Calculated properties

DFT (r2SCAN) predicts that a neutral C vacancy (site 1 of 3) in SnSi4C5 in I-4m2 (50-atom cell) has a mean radial displacement of the defect's first coordination shell (positive outward) of -0.002 angstrom and a displacement d_max of the most displaced host atom of 0.087 angstrom.

DFT (PBEsol) gives orthorhombic RhCo2Ni2 in No. 71 a cell volume per atom of 11.1 Å^3/atom.

PBE+D3(BJ) gives a neutral vacant Al site (Va_Al) in orthorhombic AgCuAl2 in No. 47 (32 atoms/cell) an average DOS within approximately ±0.4 eV of the Fermi level of 0.286 states/eV per atom.

DFT-LDA predicts that a film, in (11-20) orientation, of TaN (slab thickness of about 7 Å) has an electron work function of 4.66 eV.